DFT results

Task: estimate the HSE12s result for the FeNi3P2 (110) surface (C2/c) (13.5 Å film) (remark: doubtful: it includes the strain energy of another functional's geometry).
Answer: surface energy 1.15 J/m²

Q: What does v2-sregTM give for Hf2TaS3Se3 (P3m1)?
A: The density of states within about 0.4 eV of the Fermi level is 0.273 states/eV per atom.

Q: What does r²SCAN+SOC give for bismuth at the titanium position (Bi_Ti) in TiMoSi3C5 (P3m1) (1 in 4)?
A: The density of states within about 0.4 eV of the Fermi level is 0.269 states/eV per atom.

Q: What does HSE give for magnesium at the indium position (Mg_In) in Zr2AgIn (I4/mmm) (1 in 8)?
A: The substitution energy is 1.10 eV.

Q: What does PET-OMat-S (machine-learned potential) give for YLu3Cu4C4 (I-42m)?
A: The transverse speed of sound in a polycrystal is 2.692 km/s and the elastic Debye temperature is 360.4 K.

Q: What does r²SCAN give for a neutral arsenic-on-ruthenium antisite defect (As_Ru) (next to 2 As and 4 P) in RuAsP (P2/m) (24-atom cell)?
A: The mean outward shift of the defect site's first shell of neighbours is 0.124 Å and the largest shift of a host atom is 0.143 Å.

Q: What does AM05 give for bromine at the chlorine position (Br_Cl) in cesium sodium iron chloride (I4/mmm) (1 in 18)?
A: The net spin moment of the cell is 15 μB and the largest spin moment on one atom is 3.918 μB.

Task: estimate the GGA-PBEsol result for the alpha-osmium tetraphosphide (010) surface (18.7 Å film).
Answer: surface energy 1.71 J/m²

Q: What does DFT-LDA give for Cu4GaTe5 (Cm)?
A: The density of states within about 0.4 eV of the Fermi level is 0.529 states/eV per atom.

Q: What does SevenNet-0 (machine-learned potential) give for Sr2HfTiO6 (I4/m)?
A: The formation energy is -3.30 eV per atom.

Q: What does r²SCAN give for a neutral niobium-on-tantalum antisite defect (Nb_Ta) (next to 8 Nb) in Ta3Nb2 (I4/mmm) (25-atom cell)?
A: The mean outward shift of the defect site's first shell of neighbours is -0.009 Å and the largest shift of a host atom is 0.021 Å.

Q: What does GGA-PBEsol give for a neutral Sb-on-Cu antisite in Cu4InSb (F-43m) (24-atom cell, from the pure elements) (remark: doubtful)?
A: The formation energy is 1.11 eV.

Task: estimate the r²SCAN result for FeNi5 (P4/mmm).
Answer: lattice constant a 2.476 Å, lattice constant c 10.50 Å, density 9.010 g/cm³, mean distance to the nearest neighbour 2.462 Å and shortest distance between two atoms 2.452 Å

Task: estimate the HSE result for a neutral niobium-site vacancy (V_Nb) in NbIrNi4 (F-43m) (24-atom cell).
Answer: density of states within about 0.4 eV of the Fermi level 0.557 states/eV per atom, spin polarisation near the Fermi level -28.65 %, net spin moment of the cell 11.14 μB and largest spin moment on one atom 0.759 μB

Q: What does DFT-LDA give for the hcp titanium (10-11) surface (6.6 Å film)?
A: The density of states within about 0.2 eV of the Fermi level is 2.175 states/eV per atom.

Q: What does GGA-PBEsol give for Nb2AuC (P63/mmc)?
A: The density of states within about 0.4 eV of the Fermi level is 0.533 states/eV per atom.